Task: estimate the LAK on r2SCAN geometries result for an O atom (bonded to 2 In and 1 Zn at 1.93 to 2.09 Å) in a-InGaZnO (In:Ga:Zn = 3:1:1) (defect-free, quenched sample 8) (remark: such values missed their lab check; a learned potential made the glass).
Answer: electric quadrupole coupling constant C_Q of the O-17 nucleus 3.65 MHz

Q: What does DFT-r2SCAN give for P63mc InN containing 2.0×10²¹ cm⁻³ of Sn_In substitutional defects (6.25% of In sites) (periodic array of neutral dopants, at the undoped r2SCAN lattice, no spin-orbit coupling) (remark: the same calculation in HSE06 missed its lab check)?
A: The shift of the absorption onset to higher energy on filling the rigid bands of the undoped host with as many electrons is 2.332 eV, the electron optical mass (pristine host, rigid-band model, same carrier concentration) is 0.576 mₑ and the unscreened plasma frequency ħω_p (rigid-band model of the undoped host, same electron density) is 2.19 eV.

Q: What does r2SCAN on r2SCAN+rVV10 geometries give for a Cl atom (bonded to Si of the surface) of reacted SiH2Cl2 (split into ClH2Si (on C and Si) and Cl (on Si)) on clean 4H-SiC(11-20) surface (coverage 0.93 per nm²) (remark: other products may be lower)?
A: The ground-state Bader charge of Cl is -0.78 e, the Cl Bader charge (core-hole state, incl. hole charge) is -0.02 e and the ΔN_Bader of the adsorbate (core-hole state minus ground state, overestimates charge transfer) is 0.22.

Task: estimate the DFT-r2SCAN result for C bound to the Nb vacancy in hexagonal NbN (P-6m2, no. 187) (C next to 1 N, host N displaced off the lattice sites, including the vacancy's formation, C taken from diamond, removed Nb referred to the pure element) (remark: not checked against measurements).
Answer: solution energy without ZPE correction 6.71 eV

Task: estimate the DFT-r2SCAN result for GaInSSe2 in a single α-In2Se3-type layer with bottom-up stacking Se, Ga, S, In, Se (the polar form is the one with its fourfold metal below, in a form with sixfold metals and the middle anion centred (AbCaB), on its own relaxed lattice) (remark: not checked against measurements).
Answer: total-energy difference E − E(polar) 700.34 meV per 5-atom cell

Task: estimate the DFT-HSE06 result for substitutional carbon on the aluminum site next to substitutional silicon on the aluminum site in alpha-Al2O3 (R-3c, no. 167) (in its lowest form at each charge) (remark: the supercell may bias an open shell's anisotropy; a charge isn't stable at this strain; not checked against measurements).
Answer: CTL (+2/+1) referenced to the valence band edge, +2% in-plane biaxial strain on (001) 4.412 eV

Q: What does harmonic transition-state theory on optB88-vdW//rev-vdW-DF2 give for the reaction HF* → F* + H* on Si-terminated IrSi(011) (axes b < a < c) precovered with 10.2 F per nm² (1.57 nm² cell) (remark: the same calculation in rev-vdW-DF2 missed its lab check on clean surfaces' barriers; the surface itself rearranges; the layer rearranges into a lower form than its reference; an adsorbed state may be short-lived; the layer has a lower arrangement that the search missed; counts from the reactant's rearranged layer; the search may have missed a lower arrangement of the layer; may include a further rebuilding of the surface)?
A: The log10 kf(200 °C) in s⁻¹ is 4.5, the log10 kf(300 °C) in s⁻¹ is 5.8 and the log10 kf(400 °C) in s⁻¹ is 6.7.

Task: estimate the RPBE molecular dynamics result for one impact of a neutral 50 eV Ar atom on (100)-oriented Si slab with a 2×1 reconstruction and every dimer atom singly terminated by Br (incident at 30° from the normal, on a line that passes 1.79 Å from Br 2.1 Å above the top and 1.40 Å from Si at the top, slab at 0 K) (remark: not checked against measurements; one trajectory, not a mean).
Answer: number of original slab bonds still broken between the remaining atoms after relaxation 3 and new-bond count of the slab between retained atoms, after relaxing 3